Compound & System & Theory & Remark & Result \\
\hline
β-Si$_3$N$_4$(0001) with Cl and NH coverages of 6.0 and 6.0 nm⁻² & reaction Cl* + HfCp(NMe2)3 → NMe2* + Hf(C5H5)Cl(NMe2)2 (HfCp(NMe2)3 = (cyclopentadienyl)tris(dimethylamido)hafnium), lateral cell area: 1.50 nm² & r²SCAN+rVV10 & - & interatomic distance across the newly formed N–Si bond in the relaxed product 1.71 Å \\
SiOCH, modeled as methylated amorphous SiO$_2$ with 2.8 Si-CH$_3$ and 1.4 OH per nm² & reaction Si(NCO)4 → SiC4N4O4(CH3)* (in which the surface's Si-C bond parts, with what it took from the surface in brackets), lateral cell area: 1.45 nm² & r²SCAN+rVV10 & one patch of a glass that a learned potential made; the slab may have a lower form & interatomic distance across the newly formed N–Si bond in the relaxed product 1.74 Å; interatomic distance of the freshly formed C-C bond in the product 1.49 Å \\